{"formula": "W2TiCN2", "sg": "P3m1", "xc": "AM05", "volume [Å³/atom]": 10.0}
{"formula": "B2PSb", "sg": "R3m", "case": "-1% uniaxial strain along [11-20]", "xc": "SevenNet-l3i5+D3(BJ) (machine-learned potential)", "volume [Å³/atom]": 14.2}
{"formula": "Li2Ga2Se3Te", "sg": "C2", "case": "+1% biaxial strain in the (010) plane", "xc": "DFT-PBEsol", "volume [Å³/atom]": 24.6}
{"formula": "Pd5Ta", "sg": "Cmmm", "case": "+1.6% biaxial strain in the (010) plane", "xc": "r2SCAN+D3(BJ)+SOC", "volume [Å³/atom]": 15.1}